## In4Ga3AlAs8 [Pm], neutral In vacancy (site 3 of 4), 32-atom cell, from the pure elements
r2SCAN+D3(BJ)-ATM results
remark: doubtful
formation energy: 3.84 eV

## In4NP3 [Pmm2], neutral N-on-P antisite defect (site 2 of 2), 32-atom cell, from the pure elements
r2SCAN+SOC results
formation energy: 1.38 eV

## SrNiSn2Ge [I4mm], neutral Sr vacancy, 25-atom cell, from the pure elements
PET-OMat-S (machine-learned potential) results
formation energy: 2.64 eV

## AgCu2SbS4 [I-42m], neutral Ag vacancy, 32-atom cell, from the pure elements
SevenNet-0 (machine-learned potential) results
formation energy: 0.56 eV

## MnFe6CoB4 [Cmm2], neutral Mn-on-B antisite defect (next to 2 B, 2 Co, 4 Fe and 2 Mn), 36-atom cell, from the pure elements
r2SCAN+rVV10 results
remark: doubtful: it includes the strain energy of another functional's geometry
formation energy: 2.89 eV

## Nb3Ni5Sb5 [C2], neutral Ni-on-Nb antisite defect (site 2 of 2), 26-atom cell, from the pure elements
LDA results
remark: doubtful: it includes the strain energy of another functional's geometry
formation energy: 2.78 eV

## LaRhPd2Al4 [R-3m], neutral Pd-on-Rh antisite defect, 32-atom cell, from the pure elements
HSE06 results
remark: doubtful: it includes the strain energy of another functional's geometry
formation energy: 0.53 eV

## Ti2FeRh2CuAl2 [P-4m2], neutral Fe-on-Cu antisite defect, 32-atom cell, from the pure elements
HSE06 results
remark: doubtful: it includes the strain energy of another functional's geometry
formation energy: 0.15 eV

## AuAgIn [I4mm], neutral In vacancy, 27-atom cell, from the pure elements
HSE06 results
remark: doubtful: it includes the strain energy of another functional's geometry
formation energy: 0.76 eV

## Ti2RhPtCu2Al2 [P-4m2], neutral Pt vacancy, 32-atom cell, from the pure elements
r2SCAN+SOC results
remark: doubtful: it includes the strain energy of another functional's geometry
formation energy: 3.35 eV

## Co9B2Ge4 [I-42m], neutral H interstitial, 30-atom cell, from the pure elements
PBEsol results
formation energy: -0.02 eV

## La3Rh2In3 [P-1], neutral Rh vacancy, 32-atom cell, from the pure elements
vdW-DF2 results
remark: doubtful: it includes the strain energy of another functional's geometry
formation energy: 0.96 eV

## Ti4Si2CN [P-3m1], neutral Ti vacancy (next to 3 N), 32-atom cell, from the pure elements
PET-OMat-S (machine-learned potential) results
formation energy: 3.14 eV

## HgZn2SSe2 [Pm], neutral Zn vacancy (site 1 of 4), 24-atom cell, from the pure elements
SevenNet-0 (machine-learned potential) results
formation energy: 2.38 eV

## Ba2Au3Sn4Ge [P-4m2], neutral Ge-on-Sn antisite defect (site 1 of 3), 30-atom cell, from the pure elements
r²SCAN results
formation energy: 0.43 eV

## InGa4NAs4 [Cm], neutral As vacancy (site 4 of 4), 30-atom cell, from the pure elements
r²SCAN results
formation energy: 2.75 eV

## NbAlC [P4/nmm], neutral Nb vacancy, 48-atom cell, from the pure elements
r²SCAN results
remark: doubtful
formation energy: 3.27 eV

## CuMn4GaSe8 [I-4m2], neutral Se vacancy (next to 1 Ga and 3 Mn), 28-atom cell, from the pure elements
LDA results
remark: doubtful: it includes the strain energy of another functional's geometry
formation energy: 2.17 eV

## YAgS2 [Pnma], neutral Y self-interstitial, 32-atom cell, from the pure elements
HSE06 results
remark: doubtful: it includes the strain energy of another functional's geometry
formation energy: 0.28 eV

## Th3Pt4 [R-3], neutral Pt vacancy (site 2 of 3), 28-atom cell, Th-rich
PET-OMat-S (machine-learned potential) results
formation energy: -0.34 eV

## SrMg6La5 [C2/m], neutral Mg-on-La antisite (site 3 of 3), 24-atom cell, from the pure elements
HSE06 results
remark: doubtful: it includes the strain energy of another functional's geometry
formation energy: 0.78 eV

## InGaB2N4 [I-42m], neutral N vacancy, 32-atom cell, from the pure elements
PBEsol results
remark: doubtful
formation energy: 1.92 eV

## K2CO3 (potassium carbonate) [P2_1/c], neutral O vacancy (site 3 of 3), 24-atom cell, from the pure elements
r²SCAN results
formation energy: 4.90 eV

## SnPtSe4 [P-3m1], neutral Sn-on-Se antisite defect (site 1 of 4), 48-atom cell, from the pure elements
r2SCAN+D3(BJ) results
formation energy: 0.51 eV